Calculated properties

[r2SCAN on HSE06 geometries] wurtzite AlN, nearest-neighbor Hf_Al–S_N pair, charge +1, spin 1/2, about Cs symmetry, nucleus: Al with 3 N at 1.85 to 1.86 Å and 1 S at 2.21 Å, 3.75 Å from the atom with the most spin, mean of 2 alike: e²qQ/h of ²⁷Al = 11.8 MHz, Voronoi atomic spin population ρ = 0.009 electrons